DFT results

monoclinic Pb3SnSeSTe2 [Pm], Pm ordering, 20% unlike pairs
functional: PBEsol
energy measured from that of the Pm ordering with an unlike-pair fraction of 40%: -1.723 meV atom⁻¹